First-principles data

r²SCAN predicts that a Ti-for-Zn substitution in zinc telluride (ZnTe) in F-43m (ground-state structure at each charge state q) (remark: not checked against measurements) has a V_rel (q = 0) of 10.6 Å^3, a strain derivative of the formation energy in charge state 0 under tensile biaxial strain in the (001) plane of -30 meV/% and a slope of defect formation energy vs. axial tensile strain, uniaxial stress in the [110] direction, q = 0 of -15 meV/%.